Calculated properties

formula & symmetry & theory & theoretical VBM–CBM gap [eV] \\
\hline
tetragonal C$_2$Co$_3$Mg$_2$Ni$_3$ & P4mm & r²SCAN & 0.0 \\